| compound | symmetry | system | expt. | theory | remark | result |
|---|---|---|---|---|---|---|
| trigonal HfSSe | #156 | vanadium-on-Hf substitution, site fraction 1/9 | - | PBE+D3(BJ) | - | unit-cell parameter a 3.615 Å; cell parameter along the c axis 5.912 Å; mean dopant–neighbour distance over the 6 closest atoms 2.493 Å; ΔV_atom/V_atom -2.515 % |
| hcp Zr | - | (10-10) facet, d_slab = 8.3 Å | Zr (α (hcp), P63/mmc): mean surface energy = 1.9 J/m² | DFT (r2SCAN) | doubtful: it includes the strain energy of another functional's geometry | specific surface energy 2.00 J/m² |
| monoclinic Ti3VO8 | #8 | - | - | DFT (r2SCAN) | doubtful: it includes the strain energy of another functional's geometry | enthalpy of mixing ΔH_mix from the C2/m end members VO2 and TiO2 26.16 meV atom⁻¹ |
| orthorhombic Ge3Si2C | #44 | (100) facet, d_slab = 9.1 Å | - | PW91 | - | E_vac − E_VBM 4.73 eV |